DFT results

A neutral fluorine monovacancy (V_F) in NaSnGaF6 in P312, #149 (27-atom host supercell) was studied in HSE06 hybrid DFT, where its largest shift of a host atom equals 0.228 Å.